monoclinic Cd2BaRb2Se4 (No. 12) by MGGAC => conduction-band effective mass 0.31 m0
monoclinic Co7Nb2 (No. 12) by PET-OMat-S (machine-learned potential) => mean atomic volume 12.0 Å^3/atom
hexagonal AuAgCs6Se2 (No. 187) by TM => mean atomic volume 53.3 Å^3/atom
tetragonal TaCrSr2O6 (No. 124) by HSE (remark: not the ground state) => calculated E_gap 3.01 eV